With r2SCAN with HSE06 band edges, we obtain for C on O's site in Y3O4Br (space group Cmcm) (site 8f at 0 0.27 0.09) (remark: further charges may be stable) a N_unpaired (q = -2) of 0.00.